Computed values

We ran r2SCAN+rVV10 on the reaction H* + H* → H2(g) (recombinative desorption) at facing atoms of two dimer rows (Si-H and Si-H) on otherwise uncovered silicon (001) surface with 2×1 periodicity (surface supercell of 2.36 nm²) (remark: a bare dimer is flat rather than buckled in some state; its electronic state is in doubt) and found that its transition-state interatomic distance of the H–H bond made in the reaction is 0.96 Å, its transition-state interatomic distance of the Si–H bond broken in the reaction, smaller of two values is 2.00 Å, its transition-state interatomic distance of the Si–H bond broken in the reaction, larger of two values is 2.02 Å and its lower bound on the imaginary vibrational wavenumber of the transition state is 387 cm-1.
When the reaction O-H* + SiH3(nBu) → O-SiH2(nBu)* + H2 (SiH3(nBu) = butylsilane) on a-SiO2 with an OH site density of 4.1 sites/nm² (supercell area of 1.45 nm²) is calculated with r2SCAN+rVV10 (remark: one patch of a glass that a learned potential made; the slab has a lower form), the H-H separation at the saddle point (bond formed in the reaction) is 1.04 Å, the d_TS(Si–O) of the bond formed in the reaction is 1.85 Å, the d_TS(O–H) of the bond cleaved in the reaction is 1.18 Å, the d_TS(Si–H) of the bond cleaved in the reaction is 1.71 Å, the lower bound on the magnitude of the imaginary vibrational frequency at the transition state is 850 cm-1 and the zero-point vibrational energy (ZPVE) correction to the transition-state energy vs separated reactants is -0.08 eV.
We ran r2SCAN+rVV10 on the reaction GeH2* → Ge* + H2(g) (elimination from an adsorbed fragment; the group's H leaves with one of its own H atoms) bridging neighbouring atoms of two dimers in one row (Ge and Ge) on otherwise bare Si(001)-2×1 with a single-atomic-layer Ge termination (surface supercell of 2.36 nm²) (remark: other bonds change too; the surface rearranged as it relaxed) and found that its transition-state interatomic distance of the H–H bond made in the reaction is 1.06 Å, its transition-state interatomic distance of the Ge–H bond broken in the reaction, smaller of two values is 1.70 Å, its transition-state interatomic distance of the Ge–H bond broken in the reaction, larger of two values is 1.78 Å and its lower bound on the imaginary vibrational wavenumber of the transition state is 940 cm-1.
When the reaction CH3* + H* → CH2* + H2(g) (elimination from an adsorbed fragment; the group's H leaves with the other site's H, and its C atom bonds to that site) at an atom of a step's edge and a top atom bonded to it (C-CH3 and Si-H) on otherwise hydrogen-terminated 4H-SiC(0001) surface with steps one bilayer high (surface supercell of 2.62 nm²) is calculated with r2SCAN+rVV10, the transition-state interatomic distance of the H–H bond made in the reaction is 0.93 Å, the transition-state interatomic distance of the C–Si bond made in the reaction is 2.01 Å, the TS bond length of the C–H bond that is cleaved is 1.77 Å, the TS bond length of the Si–H bond that is cleaved is 1.81 Å and the lower bound on the imaginary vibrational wavenumber of the transition state is 1141 cm-1.